reaction Cu(dmap)2* → Cu(dmap)* + dmap* on Al-terminated θ-CuAl2(001) precovered with 10.9 O per nm², 1.83 nm² cell, dmap: 1-dimethylamino-2-propoxide by rev-vdW-DF2 (remark: this method missed its lab check on clean surfaces' barriers; the layer has a lower arrangement that the search missed; the surface itself rearranges; the layer rearranges into a higher form than its reference, and a lower one may exist; the clean surface was searched harder than the layer; it binds differently on the clean surface; the clean surface's cell may differ in width; the clean surface's value is doubtful) -> transition-state energy relative to that on the clean surface, both referenced to the gas phase 1.19 eV
reaction Rh(acac)(cod)* + O* → Rh(CH3C(O)CHC(CH2)O)(cod)* + OH* on Rh(111) precovered with 5.1 O per nm², 1.57 nm² cell, acac: acetylacetonate, cod: 1,5-cyclooctadiene by RPBE//rev-vdW-DF2 (remark: the clean surface's cell may differ in width) -> transition-state energy relative to that on the clean surface, both referenced to the gas phase 1.34 eV
cleavage of CO2* into CO* and O* on Ir(211) with 9.1 CO per nm² preadsorbed, 1.09 nm² cell by r²SCAN+rVV10//rev-vdW-DF2 (remark: the same calculation in rev-vdW-DF2 missed its lab check on clean surfaces' barriers; it binds differently on the clean surface) -> transition-state energy relative to that on the clean surface, both referenced to the gas phase 1.04 eV
Co(CO)3(NO)* ⟶ Co(CO)2(NO)* + CO* on Al/Co-terminated CoAl(110) with a CH3CH(CH2)CH3 areal density of 2.2 per nm², 0.91 nm² cell by r²SCAN+rVV10//rev-vdW-DF2 (remark: the same calculation in rev-vdW-DF2 missed its lab check on clean surfaces' barriers; the saddle is mainly another motion than the bond's breaking; the slab's lower magnetic state isn't used; the clean surface's value is doubtful; it binds differently on the clean surface) -> transition-state energy relative to that on the clean surface, both referenced to the gas phase -0.22 eV
reaction NiCp(NO)* → Ni(cyclo[CCHCHCHCH])(NO)* + H* on Ni-terminated δ-Ni2Si(100) (axes b < a < c) precovered with 13.4 Si per nm², 1.05 nm² cell by r²SCAN+rVV10//rev-vdW-DF2 (remark: the same calculation in rev-vdW-DF2 missed its lab check on clean surfaces' barriers; the surface itself rearranges; it binds differently on the clean surface) -> transition-state energy relative to that on the clean surface, both referenced to the gas phase 0.83 eV
SiH3N(CH3)2* dissociation into SiH2N(CH3)2* and H* on Si-terminated Mo3Si(110) with 14.8 preadsorbed F atoms per nm², 1.35 nm² cell by RPBE//rev-vdW-DF2 (remark: the surface itself rearranges; counts from the reactant's rearranged layer; the top may be too high, as its layer is in a higher form than the reactant's; may include a further rebuilding of the surface; the saddle is mainly another motion than the bond's breaking; it binds differently on the clean surface) -> transition-state energy relative to that on the clean surface, both referenced to the gas phase 2.60 eV
the reaction MoO2I2* + Al* → MoO2I* + AlI* on Mo(110) precovered with 14.3 Al per nm², 1.12 nm² cell by r²SCAN+rVV10//rev-vdW-DF2 (remark: the same calculation in rev-vdW-DF2 missed its lab check on clean surfaces' barriers; only an estimate, as no saddle converged) -> transition-state energy relative to that on the clean surface, both referenced to the gas phase 2.41 eV
dissociation of adsorbed RhCl(CO)2 into adsorbed RhCl(CO) and CO on mixed Al/Rh-terminated RhAl(110) precovered with 15.8 aluminum atoms per nm², 1.01 nm² cell by rev-vdW-DF2 (remark: this method missed its lab check on clean surfaces' barriers; the barrier may be far too high, as the path may not begin at the reactant's lowest pose; the saddle has no imaginary mode on a rigid slab; the surface itself rearranges; the clean surface's value is doubtful) -> transition-state energy relative to that on the clean surface, both referenced to the gas phase -0.34 eV
reaction Si2H6* → 2 SiH3* on Ru/Si-terminated CsCl-type RuSi(110) precovered with 14.4 Si per nm², 0.97 nm² cell by r²SCAN+rVV10//rev-vdW-DF2 (remark: the same calculation in rev-vdW-DF2 missed its lab check on clean surfaces' barriers; the surface itself rearranges; it binds differently on the clean surface) -> transition-state energy relative to that on the clean surface, both referenced to the gas phase 2.93 eV
reaction RuCp2* → Ru(cyclo[CCHCHCHCH])(Cp)* + H* on Ru(10-15) precovered with 11.8 H per nm², 1.69 nm² cell by r²SCAN+rVV10//rev-vdW-DF2 (remark: the same calculation in rev-vdW-DF2 missed its lab check on clean surfaces' barriers; it binds differently on the clean surface) -> transition-state energy relative to that on the clean surface, both referenced to the gas phase 1.60 eV
reaction TiCpCl3* → TiCpCl2* + Cl* on Si-terminated C54-TiSi2(111) precovered with 7.3 CH3 per nm², 1.36 nm² cell by rev-vdW-DF2 (remark: this method missed its lab check on clean surfaces' barriers; the barrier may be too high, as the path starts above the reactants' lowest state; the surface itself rearranges; counts from the reactant's rearranged layer; the top may be too high, as its layer is in a higher form than the reactant's; may include a further rebuilding of the surface; it binds differently on the clean surface) -> transition-state energy relative to that on the clean surface, both referenced to the gas phase 0.75 eV
reaction CoCp(CO)2* → Co(CO)2* + (Cp)* on Si-terminated CoSi2(111) precovered with 6.1 Co per nm², 1.49 nm² cell by rev-vdW-DF2 (remark: this method missed its lab check on clean surfaces' barriers; DFT didn't follow the whole path; the clean surface's value is doubtful) -> transition-state energy relative to that on the clean surface, both referenced to the gas phase -1.54 eV
reaction Ru(acac)3* → Ru(acac)2* + acac* on Al-terminated RuAl(100) precovered with 2.5 CH3 per nm², 1.61 nm² cell, acac: acetylacetonate by optB88-vdW//rev-vdW-DF2 (remark: the same calculation in rev-vdW-DF2 missed its lab check on clean surfaces' barriers; the clean surface's value is doubtful; DFT didn't follow the whole path) -> transition-state energy relative to that on the clean surface, both referenced to the gas phase -0.62 eV
the reaction Si3H8* → SiH3SiHSiH3* + H* on Si-terminated NbSi2(10-12) precovered with 9.1 Cl per nm², 1.53 nm² cell by RPBE//rev-vdW-DF2 (remark: the layer has a lower arrangement that the search missed; the barrier may be too high, as the path starts above the reactants' lowest state; the surface itself rearranges; the layer rearranges into a higher form than its reference, and a lower one may exist; the search may have missed a lower arrangement of the layer; may include a further rebuilding of the surface; it binds differently on the clean surface) -> transition-state energy relative to that on the clean surface, both referenced to the gas phase 3.01 eV
SiH3N(CH3)2* dissociation into SiH2N(CH3)2* and H* on Si-terminated TaSi2(10-12) with 17.7 preadsorbed Ta atoms per nm², 1.53 nm² cell by RPBE//rev-vdW-DF2 (remark: the layer has a lower arrangement that the search missed; the clean surface's value is doubtful) -> transition-state energy relative to that on the clean surface, both referenced to the gas phase -2.03 eV
reaction PtCl2(CO)2* → PtCl2(CO)* + CO* on Si-terminated PtSi(011) (axes b < a < c) precovered with 3.8 CH3 per nm², 1.58 nm² cell by RPBE//rev-vdW-DF2 (remark: only an estimate, as no saddle converged; the clean surface's value is doubtful; further bonds break past the saddle) -> transition-state energy relative to that on the clean surface, both referenced to the gas phase 0.62 eV
reaction Ti(N(CH3)2)2Cl2* → Ti(CH3NCH2)(N(CH3)2)Cl2* + H* on Al-terminated γ-TiAl(110) precovered with 3.7 CH3CH(CH2)CH3 per nm², 1.37 nm² cell by optB88-vdW//rev-vdW-DF2 (remark: the same calculation in rev-vdW-DF2 missed its lab check on clean surfaces' barriers; the barrier may be too high, as the path starts above the reactants' lowest state; the surface itself rearranges; the layer rearranges into a higher form than its reference, and a lower one may exist; may include a further rebuilding of the surface; it binds differently on the clean surface) -> transition-state energy relative to that on the clean surface, both referenced to the gas phase 2.16 eV
SiHCl3* → SiCl3* + H* on Ni/Si-terminated NiSi(111) with 1.9 (Cp) per nm² already adsorbed, 1.54 nm² cell by RPBE//rev-vdW-DF2 (remark: the saddle is mainly another motion than the bond's breaking; the clean surface's cell may differ in width) -> transition-state energy relative to that on the clean surface, both referenced to the gas phase -0.11 eV
SiH3CH3(ads) → CH3(ads) + SiH3(ads) on Si-terminated WSi2(112) (tetragonal phase) precovered with 16.9×10¹⁴ F atoms/cm², 1.24 nm² cell by optB88-vdW//rev-vdW-DF2 (remark: the same calculation in rev-vdW-DF2 missed its lab check on clean surfaces' barriers; the layer has a lower arrangement that the search missed; the barrier may be too high, as the path starts above the reactants' lowest state; the surface itself rearranges; counts from the reactant's rearranged layer; the top may be too high, as its layer is in a higher form than the reactant's; may include a further rebuilding of the surface; only an estimate, as no saddle converged; it binds differently on the clean surface) -> transition-state energy relative to that on the clean surface, both referenced to the gas phase 4.35 eV
bond scission step Ni(CH2CHCH2)2* → Ni(CH2CHCH2)(CH2CHCH)* + H* on the Al/Ni-terminated (110) facet of NiAl decorated with Al adatoms at 12.8 nm⁻², 0.94 nm² cell by rev-vdW-DF2 (remark: this method missed its lab check on clean surfaces' barriers; the surface itself rearranges; it binds differently on the clean surface) -> transition-state energy relative to that on the clean surface, both referenced to the gas phase -0.70 eV
Si2H6* → SiH3SiH2* + H* on Co/Si-terminated CoSi(100) with 1.9 (Cp) per nm² already adsorbed, 1.56 nm² cell by rev-vdW-DF2 (remark: this method missed its lab check on clean surfaces' barriers; the clean surface's value is doubtful; the clean surface's cell may differ in width) -> transition-state energy relative to that on the clean surface, both referenced to the gas phase -0.09 eV
reaction Ti(N(CH3)2)2Cl2* → Ti(CH3NCH2)(N(CH3)2)Cl2* + H* on Al-terminated Al3Ti(110) precovered with 8.6 Cl per nm², 1.4 nm² cell by rev-vdW-DF2 (remark: this method missed its lab check on clean surfaces' barriers; the surface itself rearranges; may include a further rebuilding of the surface; the layer is metastable; it binds differently on the clean surface) -> transition-state energy relative to that on the clean surface, both referenced to the gas phase 1.25 eV
H2* → 2 H* on aluminum-terminated Al3Ta(110) precovered with 2.9 iodine atoms per square nanometre, 1.4 nm² cell by r²SCAN+rVV10//rev-vdW-DF2 (remark: the same calculation in rev-vdW-DF2 missed its lab check on clean surfaces' barriers; the saddle is mainly another motion than the bond's breaking; it binds differently on the clean surface) -> transition-state energy relative to that on the clean surface, both referenced to the gas phase -0.27 eV
reaction Sc(MeCp)3* → Sc(cyclo[C(CH2)CHCHCHCH])(MeCp)2* + H* on Al/Sc-terminated Al3Sc(111) precovered with 15.3 Al per nm², 2.03 nm² cell by r²SCAN+rVV10//rev-vdW-DF2 (remark: the same calculation in rev-vdW-DF2 missed its lab check on clean surfaces' barriers; the surface itself rearranges; it binds differently on the clean surface) -> transition-state energy relative to that on the clean surface, both referenced to the gas phase 0.24 eV
surface step MoO2Br2* + Si* → MoO2Br* + SiBr* on the Si-terminated tetragonal MoSi2(112) surface carrying 16.9 preadsorbed Si per nm², 1.24 nm² cell by r²SCAN+rVV10//rev-vdW-DF2 (remark: the same calculation in rev-vdW-DF2 missed its lab check on clean surfaces' barriers; the layer has a lower arrangement that the search missed; the surface itself rearranges; the clean surface was searched harder than the layer) -> transition-state energy relative to that on the clean surface, both referenced to the gas phase 0.46 eV